Ge2N2O in Cm, monoclinic, Rh_Ge center, 1 in 12 by PBEsol (remark: doubtful: it relaxed to a cell whose proportions differ from the given one's by over 8%) => total magnetization of the cell 1 μ_B, largest local magnetic moment (spin contribution) 0.432 μ_B
Sn2Mo2S7Te in Cm, monoclinic, Se_S center (site 4 of 5), 1 in 28 by optB88-vdW => density of states N(E) averaged over approximately E_F ± 0.4 eV 0.437 states/eV per atom
Ti3Fe2Ru4Si3 in Imm2 by r²SCAN+rVV10 => formation energy per atom -0.81 eV atom⁻¹
Ga3AlAs4 in P-4m2 by HSE06 (remark: doubtful: the k-mesh, or the interpolation on it, may be too coarse) => calculated E_LUMO − E_HOMO 1.708 eV
HfZrTiTe6 in Cm, monoclinic by rev-vdW-DF2 => formation energy per atom -0.80 eV atom⁻¹
Sc3VO6 in R-3, rhombohedral, Hf_V center (site 2 of 2), 1 in 4 by r²SCAN (remark: doubtful: two programs disagree under PBEsol) => substitution energy E_sub -2.32 eV
La2PtAl3 in R-3m, rhombohedral, In_Al center, 1 in 12 by r²SCAN => cell length a 5.690 Å, lattice constant c 13.77 Å, mean distance between the dopant and its 6 nearest neighbours 2.923 Å, relative variation of the volume per atom 1.511 %
Cs2K2ZnBiSb in R3m, rhombohedral by PBEsol => formation energy per atom -0.38 eV atom⁻¹
TaAu5(10-10) in P-62m, hexagonal, 17.1 Å film by EAM (force field) => surface energy σ 0.97 J/m2
V3B2 in P4/mbm, Ni substituting for V (12-fold site), 8.33% Ni by r²SCAN-L => density of states N(E) averaged over approximately E_F ± 0.4 eV 0.513 states/eV per atom
InGa6P7 in P1, triclinic, neutral Vac_Ga center (site 2 of 3), 28-atom cell by PBEsol (remark: doubtful) => total magnetization of the cell 0.165 μ_B, largest local magnetic moment (spin contribution) 0.046 μ_B
CaPtSn(10-10) in P-62m, hexagonal, 6.4 Å film by AM05 (remark: doubtful: it includes the strain energy of another functional's geometry) => surface energy σ 1.07 J/m2
FeCo2Al8 in Immm, orthorhombic by PBEsol (remark: not the ground state) => magnetic moment 0.08 Bohr magnetons per atom
Fe5CoPd2Pt2 in Pmm2, orthorhombic by PET-OMat-S (machine-learned potential) => volume per atom 13.4 Å^3/atom
IrAgCu2Al4 in P3m1, trigonal, neutral Al_Cu center (13-fold site), 32-atom cell, from the pure elements by LDA (remark: doubtful: it includes the strain energy of another functional's geometry) => formation enthalpy 0.16 eV
Fe4Al3, slab model of the (001) surface, about 10 Å thick ({100} on the underlying cubic axes), with Si for the outermost Al by PBEsol+SOC => magnetic moment 1.21 Bohr magnetons per atom